First-principles data

Task: estimate the MACE-MPA-0 (machine-learned potential) result for Al2CuPt3 (No. 156) (remark: without LO-TO splitting).
Answer: highest phonon wavenumber at q = 0 (without LO–TO splitting) 360 1/cm